At the DFT (PBEsol) level, C2 Cd1 In1 La6 in P4/mmm ((110) biaxial strain, ε∥ = +2.4%, ε⊥ = 0) shows an average distance from each atom to its closest neighbor of 2.827 Å, a shortest Cd–neighbor distance in the first coordination shell of 3.652 Å and a distance from cadmium to the furthest atom in its first coordination sphere of 3.740 Å. At the DFT (PBE) level, Al2 Ni2 Pt1 Ru1 in P4mm shows an electronic density of states near the Fermi level (within about 0.2 eV) of 0.909 states/eV per atom, a ħω_p (directional average) of 4.001 eV, a bare in-plane plasma frequency ωp,ab of 4.135 eV, an intraband plasma frequency ωp (E ∥ c) of 3.720 eV, a direction-averaged ρλ of 11.00 10⁻¹⁶ Ω m² and a bulk resistivity × MFP, basal plane of 9.872 10⁻¹⁶ Ω m².